Q: What does DFT-LDA give for Fe$_{3}$Ni in Pm$\bar{3}$m, #221 (remark: doubtful)?
A: The D$_{calc}$ is 9.665 g/cc, the mean NN distance is 2.395 Å, the unit cell dimension a is 3.387 Å and the mean distance between the nickel site and the 12 closest atoms is 2.395 Å.

Task: estimate the GGA-PBE result for HfSiC$_{2}$ in P3m1, #156 (P3m1 order with 12% unlike pairs).
Answer: D$_{calc}$ 7.228 g/cc, mean NN distance 1.996 Å, unit cell dimension a 3.324 Å and unit-cell parameter c 22.14 Å

Task: estimate the GGA-PBEsol result for PbZrO3 in Pnma.
Answer: D$_{calc}$ 8.257 g/cc, mean NN distance 2.186 Å, unit cell dimension a 5.831 Å, unit-cell edge length b 8.224 Å, unit-cell parameter c 5.811 Å and minimum distance from Pb to any other atom 2.529 Å
Experimentally, PbZrO3 (Pbam) has a density of 8.3 g/cm³.

Q: What does GGA-PBE give for BAlN2 in P3m1?
A: The D$_{calc}$ is 3.271 g/cc, the mean NN distance is 1.648 Å, the unit cell dimension a is 2.870 Å, the unit-cell parameter c is 4.682 Å and the mean distance between the boron site and the 4 closest atoms is 1.686 Å.

Task: estimate the GGA-PBEsol result for Ni2In-type Mg2Sn in P63/mmc.
Answer: D$_{calc}$ 4.131 g/cc, mean NN distance 2.960 Å, unit cell dimension a 5.006 Å, unit-cell parameter c 6.197 Å and mean radius of the first coordination shell around the magnesium site 3.204 Å
As measured, Mg2Sn (Fm-3m) has a density of 3.6 g/cm³ (300 K).

Task: estimate the GGA-PBEsol result for CdTi$_{2}$SiO$_{6}$ in P$\bar{3}$m1, #164.
Answer: D$_{calc}$ 4.871 g/cc, mean NN distance 1.956 Å, unit cell dimension a 3.262 Å, unit-cell parameter c 12.29 Å and mean distance between the titanium site and the 5 closest atoms 1.939 Å

Task: estimate the GGA-PBEsol result for ZrW$_{2}$TaSi$_{4}$ in Pm, #6.
Answer: D$_{calc}$ 10.37 g/cc, mean NN distance 2.531 Å, unit cell dimension a 4.882 Å, unit-cell edge length b 4.046 Å, unit-cell parameter c 6.098 Å and interaxial angle β in the conventional cell 90.96 deg

Task: estimate the GGA-PBE result for AuAlO2 in R-3m.
Answer: D$_{calc}$ 9.263 g/cc, mean NN distance 1.989 Å, unit cell dimension a 2.932 Å, unit-cell parameter c 18.49 Å and mean distance between the gold site and the 2 closest atoms 2.132 Å